PBE gives the (110) face of HP3-SiS$_{2}$ (film thickness 6.0 Å) a mean distance to the nearest neighbour of 2.058 Å, a distance between the film's outermost nuclei of 6.013 Å and a shortest distance between two atoms of 1.953 Å.
optB88-vdW predicts that HfTa2C3 (Immm) has a density of states within about 0.2 eV of the Fermi level of 0.275 states/eV per atom.